Simulation summary

AgCl⁻(g) → Ag⁻(g) + Cl(g) / ωB97M-V//ωB97X-D3(BJ) (remark: not checked against measurements; unsure, as CCSD(T) disagrees) / fragmentation energy at 0 K 3.65 eV
BCl2⁺ formation via neutral loss of O2CH from BCl2(O2CH)⁺ in the gas phase / ωB97M-V//ωB97X-D3(BJ) (remark: not checked against measurements) / fragmentation energy at 0 K 2.35 eV
the gas-phase dissociation Mo(C6H6)(CO)2⁺ → Mo(CO)2⁺ + C6H6 / ωB97M-V//ωB97X-D3(BJ) (remark: not checked against measurements; far from the other functionals) / fragmentation energy at 0 K 2.96 eV
gas-phase reaction SiOFBr⁻ → SiFBr + O⁻ / ωB97M-V//ωB97X-D3(BJ) (remark: not checked against measurements) / fragmentation energy at 0 K 5.54 eV